{"compound": "the gas-phase ligand exchange TiF4 + BBr3 → TiBrF3 + BBr2F", "method": "transition-state theory with Eckart tunneling on PBE0-D3(BJ)//ωB97X-D3(BJ)", "remark": "not checked against measurements", "log10 of the high-pressure-limit rate constant (cm³ molecule⁻¹ s⁻¹) at 100 °C": -16.8, "log10 of the high-pressure-limit rate constant (cm³ molecule⁻¹ s⁻¹) at 200 °C": -16.2, "log10 of the high-pressure-limit rate constant (cm³ molecule⁻¹ s⁻¹) at 300 °C": -15.7, "log10 of the high-pressure-limit rate constant (cm³ molecule⁻¹ s⁻¹) at 400 °C": -15.4}
{"compound": "Ga2O3 (amorphous)", "system": "O atom (bonded to 3 Ga; 3.43 Å from the defect) at an O vacancy (charge +2; the missing O was bonded to 3 Ga; nearest metals Ga at 1.8 Å, Ga at 2.5 Å, Ga at 2.5 Å, Ga at 2.5 Å and Ga at 3.1 Å)", "method": "r2SCAN", "remark": "such values missed their lab check; a learned potential made the glass; includes a lasting rearrangement of the glass", "¹⁷O quadrupole coupling constant (C_Q) [MHz]": 6.24, "η (EFG)": 0.17}
{"compound": "alpha-Al2O3", "space_group": "#167", "system": "complex formed by substitutional Cl on the O site and substitutional Si on the Al site (Cl_O–Si_Al), charge 0, C1 symmetry, atom: the defect's Si, with 3 O as neighbours", "method": "RPBE at r²SCAN's lattice", "highest local vibrational mode (LVM) frequency with only this atom allowed to move [1/cm]": 533}
{"compound": "ZB InP", "system": "complex formed by substitutional Mg on the In site and a P monovacancy (Mg_In–V_P), charge +2, atom: P with 1 Mg at 2.44 Å and 3 In at 2.53 to 2.57 Å, 2.4 Å from the defect", "method": "r2SCAN", "QTAIM atomic charge of P in the ground state [e]": -1.12, "Bader charge difference Δq of P (defective minus pristine crystal) [e]": -0.30}
{"compound": "pristine Co(0001)", "system": "ordered monolayer of the alcohol C12H26O (R-OH → RO* + ½ H2, R = dodecyl)", "method": "BEEF-vdW on rev-vdW-DF2 geometries", "remark": "not checked against measurements; a small difference, which magnifies errors", "differential reaction energy per molecule from 3.81 to 4.76 molecules/nm² (negative = favorable) [eV]": -0.6, "differential reaction energy per molecule from 4.76 to 5.44 molecules/nm² (negative = favorable) [eV]": -0.1}
{"compound": "decomposition of adsorbed Al(CH3)2Cl to adsorbed Al(CH3)2 and adsorbed Cl on aluminum-terminated θ-CuAl2(001) with 6.8 preadsorbed iodine atoms per square nanometer", "system": "1.46 nm² of surface per periodic cell", "method": "optB88-vdW//rev-vdW-DF2", "remark": "the same calculation in rev-vdW-DF2 missed its lab check on clean surfaces' barriers; the saddle has no imaginary mode on a rigid slab; the surface itself rearranges; it binds differently on the clean surface", "transition-state energy relative to that on the clean surface, both referenced to the gas phase [eV]": 0.98}
{"compound": "subsurface interstitial O under the Ni-terminated δ-Ni2Si(100) surface", "system": "axes b < a < c, 1.9 O atoms/nm², most stable site 2.15 to 4.3 Å deep", "method": "RPBE on rescaled rev-vdW-DF2 geometries", "remark": "the same calculation in rev-vdW-DF2 missed its lab check on pure metals; the clean slab may be magnetic", "E_abs(O) relative to gas-phase H2O minus H2 (negative = energetically favorable) [eV]": 2.84}
{"compound": "F-43m InP with [Ga_In] = 1.2×10²¹ cm⁻³ (6.25% of In sites)", "system": "periodically repeated neutral impurity, at the pure host's r2SCAN+rVV10 lattice constants, SOC not included", "method": "LAK on r²SCAN geometries", "remark": "not checked against measurements", "host-band free-carrier density normalised to the dopant density": 0.00}
{"compound": "Cl-covered 4H-SiC(11-20) (bare starting surface, 18.6 Cl nm⁻²)", "system": "reaction Cl(g) → Cl(surface), simulation cell with a 1.07 nm² cross-section parallel to the surface", "method": "HSE06//r²SCAN+rVV10", "remark": "r2SCAN+rVV10 missed its lab check on metals; a rebuilt layer, which a real surface needn't reach", "average reaction energy from zero to this coverage [eV]": -2.63}
{"compound": "adsorbate-free α-quartz SiO2(0001) terminated by siloxane bridges", "system": "etch step (*O)3SiF + HF(g) + H2O(g) → (*O)2SiF2 + *OH + H2O(g) (HF breaking the Si-O back bond, with H2O as the proton's relay; once the site has reacted with 1 HF), computational cell spanning 1.44 nm² in the surface plane", "method": "HSE06-D3(BJ)//r²SCAN+rVV10 with a CCSD(T) cluster correction", "remark": "not checked against measurements", "coadsorption energy E_coads of both reactant molecules (negative = bound) [eV]": -0.71, "ΔE (separated reactants → separated products) [eV]": 0.28, "reaction energy before product desorption (relative to isolated reactants) [eV]": -0.16}
{"compound": "Os", "space_group": "P63/mmc", "system": "free-standing 0.65 nm thick (0001) film, 3 atomic layers, with 7.7 O atoms/nm² adsorbed in an ordered layer on the top face", "method": "PBEsol on rescaled r²SCAN geometries", "remark": "this method missed its lab check on elements' work functions", "(Φ_top + Φ_bottom)/2 [eV]": 5.44}
{"compound": "isolated Ir adatom on Au(111) under 3% biaxial tensile strain", "method": "r²SCAN+rVV10", "remark": "functionals disagree on its spin", "shortest adatom–Au bond length at the saddle point of the hop with the lowest activation energy [Å]": 2.52, "adatom z coordinate at the saddle point of the easiest hop, with the clean surface's topmost atom at z = 0 [Å]": 1.58, "Bader charge at the transition state for the most favourable hop [e]": 0.03, "abs(ms) of the adatom from Hirshfeld partitioning, saddle point of the lowest-barrier hop [μ_B]": 1.39}